| Compound | System | Method | Remark | Result |
|---|---|---|---|---|
| exchange reaction Hf(CH3O)4(g) + AlH3(g) → HfH(CH3O)3(g) + AlH2(CH3O)(g) | - | ωB97X-D3(BJ) | - | R_Hf–O (reacting bond in reactant 1) 1.93 angstrom; Hf–O Mayer bond order in the first reactant (reacting bond) 0.98; first reactant's Hirshfeld charge on hafnium 0.88 e; r(Al-H) for the reacting bond of reactant 2 1.59 angstrom; Mayer bond order of the reacting Al-H bond in the second reactant 0.95; Hirshfeld charge on Al in the second reactant 0.49 e |
| gas-phase reaction Hf(N(CH3)2)3Cp + HOSiH2OSiH2OH → Hf(OSiH2OSiH2OH)(N(CH3)2)3 + CpH | second reactant: a molecular model of a pair of neighbouring silanols; surface modeled: silica | ωB97X-D3(BJ) | the new group bends back onto the metal, which a surface may not allow; a species has a lower, rearranged form | Hf-O bond length in the first product (bond formed by the reaction) 2.00 angstrom; Mayer bond order of the new Hf-O bond in the first product 0.89; net atomic charge of Hf in the first product by Hirshfeld partitioning 0.74 e |
| third transition state in the aqueous cleavage of the Hf-O bond of Hf(OH)3-OTi(OH)3 (a cluster model of doped or mixed HfO2) by HF2⁻ | 3 further explicit waters, etchant at 1 mol/L, a path on which the metal first binds the new group; at this point: 3 H transfers | B3LYP-D4/C-PCM | - | Hf–O(leaving group) distance 2.092 angstrom; magnitude of the imaginary vibrational frequency 693 cm^-1 |
| intermediate of the gas-phase reaction Hf(CH3O)3Cp + cyclo[OSiH2OSiH2] → Hf(OSiH2OSiH2OCH3)(CH3O)2Cp | singlet, with both the old and the new bonds; second reactant: a molecular model of a siloxane ring of two Si; surface modeled: silica | ωB97X-D3(BJ) | - | length of the Hf–O bond that is cleaved in the reaction 2.16 angstrom; hafnium-oxygen bond order from Mayer analysis for the bond that the reaction breaks 0.46; length of the Si–O bond that is cleaved in the reaction 1.79 angstrom; silicon-oxygen bond order from Mayer analysis for the bond that the reaction breaks 0.75; Hf–O separation for the bond created by the reaction 2.21 angstrom; Mayer bond order for the hafnium–oxygen bond established in the course of the reaction 0.38 |
| the gas-phase reaction Hf(CH3O)(MeCp)2(CH3) + C6H5OH → Hf(OC6H5)(MeCp)2(CH3) + CH3OH | second reactant: a molecular model of a phenolic hydroxyl; surface modeled: an oxidised carbon mask, or a resist | ωB97X-D3(BJ) | - | Hf-O bond length in the first product (bond formed by the reaction) 1.99 angstrom; Mayer bond order of the new Hf-O bond in the first product 0.90; net atomic charge of Hf in the first product by Hirshfeld partitioning 0.57 e; r_H–O (new bond in product 2) 0.96 angstrom; Mayer's bond order for the new hydrogen-oxygen bond in the second-listed product 0.98 |
| gaseous Hf(OiPr)4 | - | PBE0-D3(BJ) | - | interatomic distance between the central hafnium atom and the oxygen atom of the ligand 1.918 angstrom; intrinsic atomic orbital partial charge on the central hafnium 1.54 e; Q_Bader of the central Hf 2.68 e |
| gas-phase reaction Hf(CH3O)3Cp + C6H5OH → Hf(OC6H5)(CH3O)3 + CpH | second reactant: a molecular model of a phenolic hydroxyl; surface modeled: an oxidised carbon mask, or a resist | ωB97X-D3(BJ) | - | Hf-O bond length in the first product (bond formed by the reaction) 1.96 angstrom; Mayer bond order of the new Hf-O bond in the first product 0.89; net atomic charge of Hf in the first product by Hirshfeld partitioning 0.89 e; r_H–C (new bond in product 2) 1.11 angstrom; Mayer's bond order for the new hydrogen-carbon bond in the second-listed product 0.92 |
| second transition state in the aqueous cleavage of the Hf-O bond of Hf(OH)3-OY(OH)2(H2O) (a cluster model of doped or mixed HfO2) by HCl | 3 further explicit waters, etchant at 1 mol/L, its parts already together, a path on which the metal first binds the new group; at this point: Hf-O breaks | B3LYP-D4/C-PCM | - | Hf–O(leaving group) distance 3.076 angstrom; magnitude of the imaginary vibrational frequency 90 cm^-1 |
| the fifth transition state in the aqueous cleavage of the Hf-O bond of Hf(OH)3-OHf(OH)3 (a cluster model of HfO2) by H2O2 (keeping its O-O bond) | 3 further explicit waters, etchant at 1 mol/L, a path on which the metal first binds the new group; at this point: Hf-O breaks | B3LYP-D4/C-PCM | - | Hf–O(leaving group) distance 2.907 angstrom; magnitude of the imaginary vibrational frequency 114 cm^-1 |
| first transition state in the aqueous cleavage of the Hf-O bond of HfF3-OSi(OH)3 (a cluster model of a silicate of Hf) by HF | 3 further explicit waters, etchant at 1 mol/L, a path on which the metal first binds the new group; at this point: Hf-F forms | B3LYP-D4/C-PCM | - | Hf–O(leaving group) distance 2.032 angstrom; magnitude of the imaginary vibrational frequency 94 cm^-1; r(Hf–F, forming) 2.868 angstrom; attack angle relative to the bond to the leaving group 86 ° |
| the gas-phase reaction Hf(CH3O)3Cp + SiF(OH)(OSiH3)2 → Hf(OSiF(OSiH3)2)(CH3O)2Cp + CH3OH | second reactant: a molecular model of a silanol beside a fluoride; surface modeled: silica | ωB97X-D3(BJ) | - | R_Hf–O (reacting bond in reactant 1) 1.94 angstrom; Hf–O Mayer bond order in the first reactant (reacting bond) 1.02; first reactant's Hirshfeld charge on hafnium 0.73 e; r(H-O) for the reacting bond of reactant 2 0.96 angstrom; Mayer bond order of the reacting H-O bond in the second reactant 0.93 |
| intermediate of the gas-phase reaction Hf(MeCp)2(CH3)2 + HOSiH2OSiH2OH → Hf(OSiH2OSiH2OH)(MeCp)(CH3)2 + MeCpH | singlet, whose only reacting bonds are the old H-O and the new Hf-O and the new H-C; path: direct proton transfer from the second OH; second reactant: a molecular model of a pair of neighbouring silanols; surface modeled: silica; MeCpH: 1-methylcyclopentadiene | ωB97X-D3(BJ) | - | Hf–O separation for the bond created by the reaction 2.46 angstrom; Mayer bond order for the hafnium–oxygen bond established in the course of the reaction 0.26; H–C separation for the bond created by the reaction 1.10 angstrom; Mayer bond order for the hydrogen–carbon bond established in the course of the reaction 0.90; H–O separation for the bond created by the reaction 3.07 angstrom; Mayer bond order for the hydrogen–oxygen bond established in the course of the reaction 0.00 |
| first transition state encountered when aqueous F⁻ breaks the Hf-O bond of Hf(OH)3-OHf(OH)3 (a cluster representing HfO2) | no further explicit waters, etchant at 1 mol/L, a path on which the metal first binds the new group; at this point: Hf-F forms | B3LYP-D4/C-PCM | - | Hf–O(leaving group) distance 1.975 angstrom; magnitude of the imaginary vibrational frequency 56 cm^-1; r(Hf–F, forming) 3.102 angstrom; attack angle relative to the bond to the leaving group 91 ° |
| exchange reaction Hf(CH3O)4(g) + BH3(g) → HfH(CH3O)3(g) + BH2OCH3(g) | - | ωB97X-D3(BJ) | - | R_Hf–O (reacting bond in reactant 1) 1.93 angstrom; Hf–O Mayer bond order in the first reactant (reacting bond) 0.98; first reactant's Hirshfeld charge on hafnium 0.88 e; r(B-H) for the reacting bond of reactant 2 1.20 angstrom; Mayer bond order of the reacting B-H bond in the second reactant 0.98; Hirshfeld charge on B in the second reactant 0.18 e |
| gas-phase reaction HfI4 + SiH3OH → Hf(OSiH3)I3 + HI | second reactant: a molecular model of a lone silanol, in its smallest model; surface modeled: silica | ωB97X-D3(BJ) | - | Hf-O bond length in the first product (bond formed by the reaction) 1.89 angstrom; Mayer bond order of the new Hf-O bond in the first product 1.15; net atomic charge of Hf in the first product by Hirshfeld partitioning 0.55 e; r_H–I (new bond in product 2) 1.61 angstrom; Mayer's bond order for the new hydrogen-iodine bond in the second-listed product 0.99 |
| transition state of the gas-phase reaction Hf(CH3O)3Cp + SiH3OH → Hf(OSiH3)(CH3O)2Cp + CH3OH | singlet path; second reactant: a molecular model of a lone silanol, in its smallest model; surface modeled: silica | ωB97X-D3(BJ) | - | Hf···O separation in the bond undergoing cleavage 2.15 angstrom; MBO of the breaking Hf–O bond 0.59; H···O separation in the bond undergoing cleavage 1.17 angstrom; MBO of the breaking H–O bond 0.49; length of the developing hafnium–oxygen bond 2.28 angstrom; Mayer bond index for the forming Hf-O bond 0.45 |